{"compound": "(411) cadmium diarsenide surface", "space_group": "I4122", "method": "DFT (r2SCAN)", "surface energy [J/m²]": 0.55}
{"compound": "(110) lithium dichromate surface", "space_group": "C2/c", "system": "no spin", "method": "DFT (r2SCAN)", "surface energy [J/m²]": 0.26}
{"compound": "ScZr2Si2", "space_group": "P4/mbm", "system": "(210) surface", "method": "r2SCAN+rVV10", "surface energy [J/m²]": 2.19}
{"compound": "titania(H)", "system": "(110) facet", "method": "DFT (r2SCAN)", "surface energy [J/m²]": 0.42, "measured": "TiO2 (rutile, P42/mnm): mean surface energy = 2.2 J/m² (surface enthalpy)"}
{"compound": "(100) antiperovskite MgCo3C surface", "method": "DFT (r2SCAN)", "surface energy [J/m²]": 2.07}
{"compound": "Y3C2", "space_group": "P-3m1", "system": "(0001) surface", "method": "r2SCAN+rVV10", "surface energy [J/m²]": 0.67}
{"compound": "CePt3B", "space_group": "P4mm", "system": "(001) surface", "method": "DFT (r2SCAN)", "surface energy [J/m²]": 1.38}
{"compound": "PrZnAl", "space_group": "C2/m", "system": "(11-2) surface", "method": "DFT (r2SCAN)", "surface energy [J/m²]": 1.06}
{"compound": "Y3AgN", "space_group": "Pm-3m", "system": "(310) surface", "method": "DFT (r2SCAN)", "remark": "perhaps lowered by a distortion", "surface energy [J/m²]": 1.16}
{"compound": "KBiP2S6", "space_group": "P21", "system": "(101) surface", "method": "r2SCAN+rVV10", "surface energy [J/m²]": 0.26}
{"compound": "(310) perovskite-type ScRh3B surface", "method": "r2SCAN+rVV10", "surface energy [J/m²]": 2.65}
{"compound": "(111) platinum surface", "method": "r2SCAN+rVV10", "surface energy [J/m²]": 2.09, "measured": "Pt (Fm-3m): mean surface energy = 2.28 J/m² (solid at melting point)"}